First-principles data

formula & space group & system & method & calculated electronic band gap [eV] & experiment \\
\hline
CuInTe₂ & I4̄2d & pressurized to 6 GPa & PBEsol0 & 1.5 & CuInTe2 (I-42d) at ambient pressure: band gap = 0.96 eV \\